When the Fe interstitial (Fe_i) in alpha-Al2O3 (charge +1, spin 3/2, about Ci symmetry, nucleus: Al with 6 O at 1.84 to 1.97 Å, 3.68 Å from the atom with the most spin, mean of 2 alike) is calculated with PBEsol on HSE06 geometries, the net spin on the atom (in its Voronoi cell) is 0.003 electrons. When interstitial O in cubic Y2O3 [Ia-3] (charge -1, spin 1/2, about C1 symmetry, nucleus: Y with 7 O at 2.25 to 2.46 Å, 2.46 Å from the atom with the most spin) is calculated with HSE06 hybrid DFT (remark: this charge is never the stable one), the net spin on the atom (in its Voronoi cell) is 0.005 electrons, the net p spin on the atom (in its PAW sphere) is 0.005 electrons, the net d spin on the atom (in its PAW sphere) is 0.004 electrons and the net f spin on the atom (in its PAW sphere) is 0.003 electrons. When Pt on a lattice site (Pt_Si) in diamond cubic Si [No. 227] (charge -1, spin 1/2, about C1 symmetry, nucleus: Si with 4 Si at 2.35 to 2.36 Å, 3.73 Å from the atom with the most spin) is calculated with PBEsol on HSE06 geometries (remark: not the lowest state that a search found; the ground state is unsure), the net spin on the atom (in its Voronoi cell) is 0.027 electrons. We ran HSE06 hybrid DFT on Si-site Ta (Ta_Si) in beta-Si3N4 (charge 0, spin 1/2, about Cs symmetry, nucleus: Si with 4 N at 1.69 to 1.77 Å, 2.97 Å from the atom with the most spin) and found that its net spin on the atom (in its Voronoi cell) is 0.011 electrons, its net s spin on the atom (in its PAW sphere) is 0.005 electrons, its net p spin on the atom (in its PAW sphere) is 0.003 electrons and its net d spin on the atom (in its PAW sphere) is 0.004 electrons. We ran HSE06 hybrid DFT on the vacancy–Mg complex (V_O–Mg_Hf) in baddeleyite-type HfO2 (charge -1, spin 1/2, on the O site with 3 Hf at a mean 2.08 Å, about C1 symmetry, nucleus: Hf with 6 O at 2.03 to 2.23 Å, with the most spin) and found that its net spin on the atom (in its Voronoi cell) is 0.340 electrons, its net s spin on the atom (in its PAW sphere) is 0.007 electrons, its net p spin on the atom (in its PAW sphere) is 0.009 electrons and its net d spin on the atom (in its PAW sphere) is 0.150 electrons. When the vacancy–Al complex (V_O–Al_Hf) in ordered Hf0.5Zr0.5O2 [No. 7] (polar orthorhombic phase, Hf and Zr in alternate (001) planes, charge +2, spin 1/2, on the O site with 2 Hf and 2 Zr at a mean 2.19 Å, about C1 symmetry, nucleus: Hf with 7 O at 2.05 to 2.29 Å, 3.75 Å from the atom with the most spin) is calculated with HSE06 hybrid DFT, the net spin on the atom (in its Voronoi cell) is -0.001 electrons and the net d spin on the atom (in its PAW sphere) is -0.001 electrons. When the vacancy–vacancy complex (V_C–V_C) in diamond (C) (charge 0, spin 1, about C2 symmetry, nucleus: C with 3 C at 1.49 to 1.51 Å, with the most spin, mean of 2 alike) is calculated with r²SCAN on HSE06 geometries (remark: the ground state is unsure; may be spin-contaminated), the net spin on the atom (in its Voronoi cell) is 0.581 electrons. When Mn on Si's site in 4H-SiC [P63mc] (4H polytype, charge 0, spin 3/2, on the hexagonal site of Si, about C3v symmetry, nucleus: Si with 4 C at 1.87 to 1.89 Å, 3.12 Å from the atom with the most spin, mean of 3 alike) is calculated with PBEsol on HSE06 geometries (remark: may be spin-contaminated), the net spin on the atom (in its Voronoi cell) is 0.028 electrons. When the Cu–B complex (Cu_i–B_Si) in quartz (SiO2) [No. 154] (charge -1, spin 1/2, about C2 symmetry, nucleus: Si with 4 O at 1.65 to 1.71 Å and 1 Cu at 2.34 Å, 2.34 Å from the atom with the most spin) is calculated with r²SCAN on HSE06 geometries (remark: this charge is never the stable one), the net spin on the atom (in its Voronoi cell) is 0.213 electrons. We ran r²SCAN on HSE06 geometries on the H–C complex (H_i–C_N) in sinoite (Si2N2O) (charge -1, spin 1/2, about C1 symmetry, nucleus: Si with 1 O at 1.64 Å, 3 N at 1.74 to 1.84 Å and 1 H at 1.80 Å, 1.8 Å from the atom with the most spin) (remark: this charge is never the stable one) and found that its net spin on the atom (in its Voronoi cell) is 0.055 electrons. We ran r²SCAN on HSE06 geometries on the H–N complex (H_i–N_O) in monoclinic ZrO2 (charge -1, spin 1/2, on the O site with 3 Zr at a mean 2.09 Å, about C1 symmetry, nucleus: Zr with 7 O at 2.09 to 2.27 Å, 3.3 Å from the atom with the most spin) (remark: this charge is never the stable one) and found that its net spin on the atom (in its Voronoi cell) is 0.155 electrons. We ran r²SCAN on HSE06 geometries on a vacancy of O next to a vacancy of O in hexagonal La2O3 [P-3m1] (charge -2, spin 1, on the O site with 6 La at a mean 2.73 Å and the O site with 4 La at a mean 2.39 Å, about Cs symmetry, nucleus: La with 6 O at 2.38 to 2.85 Å, 3.69 Å from the atom with the most spin) and found that its net spin on the atom (in its Voronoi cell) is 0.077 electrons. We ran DD-PBE0 on HSE06 geometries on Al-site As (As_Al) in w-AlN (charge +1, spin 1/2, about Cs symmetry, nucleus: As with 4 N at 1.92 to 2.04 Å, part of the defect, 2.04 Å from the atom with the most spin) (remark: this charge is never the stable one) and found that its net spin on the atom (in its Voronoi cell) is 0.200 electrons. When Si-site Cu (Cu_Si) in zinc-blende Si0.5Ge0.5 (an ordered alloy, charge -2, spin 1/2, about Cs symmetry, nucleus: Cu with 4 Ge at 2.32 to 2.36 Å, part of the defect, 2.36 Å from the atom with the most spin) is calculated with HSE06 hybrid DFT, the net spin on the atom (in its Voronoi cell) is 0.206 electrons, the net s spin on the atom (in its PAW sphere) is -0.001 electrons, the net p spin on the atom (in its PAW sphere) is 0.027 electrons and the net d spin on the atom (in its PAW sphere) is 0.100 electrons.